DFT results

ZrNiSi2(001) surface in Cmcm, 9.6 Å thick film
functional: r²SCAN
work function φ: 4.5 eV

La2GaAl2Ge in P-6m2, (11-20) surface, 6.5 Å film
functional: HSE
work function φ: 3.8 eV

V3Rh7, (100) thin film, slab thickness ca. 13 Å, Miller indices {110} referred to the underlying cubic lattice
functional: r²SCAN
work function φ: 4.3 eV

RhPt2Zn(100) surface in I4/mmm, 3.8 Å thick film
functional: HSEsol
remark: doubtful
work function φ: 5.2 eV

Ti4NO(100) surface in I4_1md, 10.4 Å thick film
functional: GGA-PBEsol
work function φ: 3.6 eV

ScAl2Si2(0001) surface in P-3m1, 12.3 Å thick film
functional: r²SCAN
work function φ: 4.2 eV

Sc4InAl, (11-20) thin film, ≈7 Å thick, Al → Ga substitution at the outermost Al sites
functional: vdW-DF3-opt2
work function φ: 4.0 eV

Ni7In3(100) surface in C2/m, 19.5 Å thick film
functional: BLYP
work function φ: 3.8 eV

Au6CuAl2 in Fmmm, (010) surface, 11.2 Å film
functional: BEEF-vdW
work function φ: 4.8 eV

BiTeSe4 in P2/m, free-standing 2D crystal, layer count 2
functional: HSE06+D3(BJ)
work function φ: 5.9 eV

Nb2PdSi2(100) surface in P4/mbm, 12.8 Å thick film
functional: r²SCAN
work function φ: 3.8 eV

AuZn2Ga, (110) film, about 7 Å thick, with Hf for the outermost Au
functional: WC
work function φ: 3.5 eV

SrScPd2Al(100) surface in I-4m2, 6.4 Å thick film
functional: r²SCAN+D3(BJ)-ATM
work function φ: 3.5 eV

CaAlF6 in Fm-3m, (001) surface, 8.1 Å film
functional: r²SCAN-L
work function φ: 9.4 eV

Mg3HfNi4 in P4/mmm, (110) surface, 8.7 Å film
functional: r²SCAN
work function φ: 4.0 eV

Ba2Au2Sn(100) surface in Immm, 7.1 Å thick film
functional: r²SCAN
work function φ: 2.7 eV